Computed values

r²SCAN gives La2Ni4GeP3 (space group P-4m2) a plasma energy (a) of 4.2 eV and a plasma energy (c) of 2.7 eV.

r²SCAN gives the titanium tantalum carbide TiTaC2 (space group P4/mmm) a plasma energy (a) of 6.4 eV and a plasma energy (c) of 6.4 eV.

r²SCAN gives intermetallic Ca2NiPt2 (space group Immm) a plasma energy of 3.5 eV, a root mean square Fermi speed of 0.47 ×10⁶ m/s, a states of both spins at Fermi level of 0.41 per eV per atom, an electron phonon coupling lambda of 0.17, a transport electron phonon coupling of 0.16 and a phonon energy below which half of the transport coupling lies of 12 meV.

r²SCAN predicts that the strontium iridium phosphide SrIrP (space group P2_13) has a plasma energy of 2.6 eV, a root mean square Fermi speed of 0.51 ×10⁶ m/s, a states of both spins at Fermi level of 0.21 per eV per atom, an electron phonon coupling lambda of 0.25, a transport electron phonon coupling of 0.24 and a phonon energy below which half of the transport coupling lies of 16 meV.